rev-vdW-DF2 run on In2TeSe (space group No. 156), freestanding sheet, 3-layer (remark: doubtful) finished: electron affinity χ = 5.1 eV
GGA-PBEsol run on InGaAlAs3(010) surface (space group No. 44), d_slab = 6.2 Å finished: electron affinity χ = 4.8 eV
r²SCAN run on ZrO2 (space group P42/nmc), (100) surface, 7.2 Å film finished: electron affinity χ = 2.2 eV [experiment: ZrO2 (phase not stated): electron affinity 2.07 eV]
PBE0@PBE run on β-Ga2Se3 (space group Cc), (010) surface, 5.8 Å film finished: electron affinity χ = 3.5 eV